Simulation summary

We ran r2SCAN-D4//ωB97X-D3(BJ) on gaseous Zr(NMe2)(OH)2 (name: (dimethylamido)dihydroxozirconium) (remark: not checked against measurements; more diffuse functions might bind the anion more) and found that its adiabatic electron affinity is 0.12 eV and its anion vertical detachment energy is 0.11 eV.
We ran PBE0-D3(BJ)//ωB97X-D3(BJ) on gaseous HfCp2H (name: bis(cyclopentadienyl)hydridohafnium) (remark: not checked against measurements; a ground state's spin is unsure; more diffuse functions might bind the anion more) and found that its adiabatic electron affinity is 0.25 eV and its anion vertical detachment energy is 0.30 eV.
When gaseous GaO2 (name: gallium dioxide) is calculated with CCSD(T)//ωB97X-D3(BJ), the adiabatic electron affinity is 4.09 eV.
We ran ωB97M-V//ωB97X-D3(BJ) on gaseous SiH(PMe3) (name: hydrido(trimethylphosphine)silicon) (remark: not checked against measurements) and found that its adiabatic electron affinity is 0.43 eV.
When gaseous InMe3(NMe3) (name: trimethyl(trimethylamine)indium) is calculated with B2GP-PLYP-D3(BJ)//ωB97X-D3(BJ) (remark: not checked against measurements; the ion is at best metastable; a dipole-bound anion wouldn't show in this basis), the adiabatic electron affinity (the anion is in loosely held pieces) is -0.54 eV.
When gaseous AlF3(OMe2) (name: (dimethyl ether)trifluoroaluminium) is calculated with ωB97M-V//ωB97X-D3(BJ) (remark: not checked against measurements; the ion is at best metastable; a dipole-bound anion wouldn't show in this basis), the adiabatic electron affinity (the anion is in loosely held pieces) is -0.43 eV.
When gaseous C2F2 (name: difluoroacetylene) is calculated with PBE0-D3(BJ)//ωB97X-D3(BJ) (remark: this method's mean absolute error is over its lab check's limit), the adiabatic electron affinity is 0.61 eV.
When gaseous Hf(OMe)3(CO) (name: carbonyltrimethoxohafnium) is calculated with ωB97M-V//ωB97X-D3(BJ) (remark: not checked against measurements), the adiabatic electron affinity is 0.69 eV.
When gaseous ZrCl3(C2H4) (name: trichloro(ethylene)zirconium) is calculated with ωB97M-V//ωB97X-D3(BJ) (remark: not checked against measurements), the adiabatic electron affinity is 2.53 eV.
When gaseous GaH2(OMe2) (name: (dimethyl ether)dihydridogallium) is calculated with ωB97M-V//ωB97X-D3(BJ) (remark: not checked against measurements), the adiabatic electron affinity (the anion is in loosely held pieces) is 0.91 eV.
When gaseous SiMe(nBu) (name: butyl(methyl)silicon) is calculated with ωB97M-V//ωB97X-D3(BJ) (remark: not checked against measurements), the adiabatic electron affinity is 0.38 eV.
When gaseous SeO2F (name: fluorodioxoselenium) is calculated with CCSD(T)//ωB97X-D3(BJ), the adiabatic electron affinity is 4.42 eV.
When gaseous HN3 (name: hydrazoic acid) is calculated with r2SCAN-D4//ωB97X-D3(BJ) (remark: this method's mean absolute error is over its lab check's limit; the ion is at best metastable), the adiabatic electron affinity is -0.08 eV.
We ran ωB97M-V//ωB97X-D3(BJ) on gaseous CH3CNC(CH3)3 (remark: not checked against measurements) and found that its adiabatic electron affinity is 0.66 eV.
When gaseous Ta(O)H(OiPr)2 (name: hydridodiisopropoxooxotantalum) is calculated with r2SCAN-D4//ωB97X-D3(BJ) (remark: not checked against measurements; the ion is at best metastable; a dipole-bound anion wouldn't show in this basis), the adiabatic electron affinity is -0.07 eV.
When gaseous MoOCl2(py) (name: dichlorooxo(pyridine)molybdenum) is calculated with ωB97M-V//ωB97X-D3(BJ) (remark: not checked against measurements; a ground state's spin is unsure; spin-contaminated), the adiabatic electron affinity is 1.49 eV.
When gaseous AsMe2(SMe) (name: (methanethiolato)dimethylarsine) is calculated with B2GP-PLYP-D3(BJ)//ωB97X-D3(BJ) (remark: not checked against measurements; the ion is at best metastable), the adiabatic electron affinity is -0.24 eV and the anion vertical detachment energy is 0.95 eV.
When gaseous BCl2(NSi2H6) (name: dichloro(disilylamino)borane) is calculated with ωB97M-V//ωB97X-D3(BJ) (remark: not checked against measurements; the ion is at best metastable), the adiabatic electron affinity is -0.07 eV and the anion vertical detachment energy is 1.67 eV.
We ran PBE0-D3(BJ)//ωB97X-D3(BJ) on gaseous Fe(C4H6)(CO)3 (name: (butadiene)tricarbonyliron) (remark: not checked against measurements; the double hybrid and the other functionals disagree) and found that its adiabatic electron affinity (the anion is rearranged) is 0.95 eV and its anion vertical detachment energy (the anion is rearranged) is 2.69 eV.
When gaseous GaMe(AsH3) (name: (arsine)(methyl)gallium) is calculated with r2SCAN-D4//ωB97X-D3(BJ) (remark: not checked against measurements; more diffuse functions might bind the anion more; the ion is at best metastable), the adiabatic electron affinity is 0.29 eV and the anion vertical detachment energy is 0.37 eV.
When gaseous Mn(CO) (name: carbonylmanganese) is calculated with ωB97M-V//ωB97X-D3(BJ) (remark: not checked against measurements; spin-contaminated), the adiabatic electron affinity is 0.16 eV and the anion vertical detachment energy is 1.12 eV.
When gaseous TaH2Cl (name: chlorodihydridotantalum) is calculated with CCSD(T)//ωB97X-D3(BJ) (remark: not checked against measurements; a ground state's spin is unsure), the adiabatic electron affinity is 1.04 eV and the anion vertical detachment energy is 1.29 eV.
We ran B2GP-PLYP-D3(BJ)//ωB97X-D3(BJ) on gaseous CF3CF=CH2 (name: 2,3,3,3-tetrafluoropropene) (remark: the ion is at best metastable) and found that its adiabatic electron affinity is -0.44 eV.
We ran B2GP-PLYP-D3(BJ)//ωB97X-D3(BJ) on gaseous B(CH2tBu)Cl2 (name: dichloro(neopentyl)borane) (remark: not checked against measurements) and found that its adiabatic electron affinity is 0.11 eV and its anion vertical detachment energy is 1.16 eV.